bare Ru(0001), C atom (in CH3; bonded to 3 H, and to 3 Ru of the surface) of reacted HfCp2Me2 (split into C11H13Hf (on Ru) and CH3 (on Ru)), coverage 0.99 per nm²; r2SCAN ΔSCF on r2SCAN+rVV10 geometries (remark: not checked against measurements; other products may be lower); core-level C 1s binding-energy shift (relative to C bonded to 3 H and Hf in gaseous HfCp2Me2, after adding the adsorbate-free surface's work function) 0.88 eV; initial-state part of the C 1s shift (relative to C bonded to 3 H and Hf in gaseous HfCp2Me2, after adding the adsorbate-free surface's work function) 3.61 eV; final-state (screening) part of the C 1s shift (relative to C bonded to 3 H and Hf in gaseous HfCp2Me2, after adding the adsorbate-free surface's work function) -2.73 eV
dried non-crystalline SiO2 with strained, surface-exposed Si and free OH at an areal density of 1.4 nm⁻², C atom (in C3H9HfO3; bonded to 3 H and O; C-O 1.45 Å) of reacted Hf(OMe)4 (split into C3H9HfO3 (on O and Si) and CH3O (on Si)), coverage 0.69 per nm²; PBEsol ΔSCF on r2SCAN+rVV10 geometries (remark: not checked against measurements; one small patch, and a learned potential made the glass; the surface is metastable, as it has a lower form; other products may be lower); C 1s binding energy shift relative to C bonded to 3 H and O in gas-phase Hf(OMe)4 0.73 eV
amorphous Al2O3 with a surface OH density of 7.2 nm⁻², C atom (in C3H7Cl2Si; bonded to 2 H, C and Si) of reacted Si(nPr)Cl3 (split into C3H7Cl2Si (on O) and Cl (with no bond to the surface)), coverage 0.90 per nm²; HSE06 ΔSCF on r2SCAN+rVV10 geometries (remark: not checked against measurements; one small patch, and a learned potential made the glass; the surface is metastable, as it has a lower form; other products may be lower); core-level C 1s binding-energy shift (relative to C bonded to 2 H, C and Si in gaseous Si(nPr)Cl3) -0.97 eV
(-111)-oriented monoclinic HfO2 after surface hydroxylation (2.3 × 10¹⁴ terminal and 2.3 × 10¹⁴ bridging OH groups/cm²), C atom (bonded to H and 2 C; one of 2 alike) of intact adsorbed thiophene, coverage 0.76 per nm²; r2SCAN ΔSCF on r2SCAN+rVV10 geometries (remark: not checked against measurements); core-level C 1s binding-energy shift (relative to C bonded to H and 2 C in gaseous thiophene) -0.50 eV; initial-state part of the C 1s shift (relative to C bonded to H and 2 C in gaseous thiophene) 0.66 eV; final-state (screening) part of the C 1s shift (relative to C bonded to H and 2 C in gaseous thiophene) -1.16 eV